When a SrNi(SeO4)2(0001) slab (No. 148) (terminated by half a plane of Sr, with O beneath) is calculated with r2SCAN+U, the filled surface states above valence top is 0.24 eV and the tensile surface stress averaged over directions is -0.5 N/m.

When a random substitutional alloy of Nb3Te2S2 (No. 176) is calculated with r2SCAN+rVV10, the volume is 22.6 Å³ per atom.

When a Eu4As2O(103) slab (No. 139) (terminated by half a plane of Eu, with As beneath) is calculated with r2SCAN+rVV10, the tensile surface stress averaged over directions is 0.6 N/m.

When a single Ge ↔ Sn site swap in Fe3SnGe2 (No. 191) (charge: 0) is calculated with r2SCAN, the energy to exchange two nearby atoms is 0.22 eV.

We ran r2SCAN+rVV10 on an AgZnGaTe3(010) slab (No. 8) (AgZnGaTe3-terminated, with AgZnGaTe3 beneath, from the bulk band edges) and found that its electron affinity is 4.34 eV.

When the (010) face of NaUO2(BO3) (No. 57) (O-terminated, with U beneath) is calculated with r2SCAN, the surface energy is 0.75 J/m².

When the (001) surface of TmNiGa2 (Cmcm) (ending in Ga over TmNi) is calculated with r2SCAN, the outer atoms move out from slab middle (Ga) is -0.12 Å.

We ran r2SCAN with HSE06 band edges on antimony on the tin site in Mg2SnGeP4 (No. 82) (growth conditions most conducive to defect formation) and found that its formation energy with Fermi level at valence band top (charge +1) is -0.06 eV, its formation energy with Fermi level at valence band top (charge 0) is 1.51 eV and its formation energy with Fermi level at valence band top (charge -1) is 3.42 eV.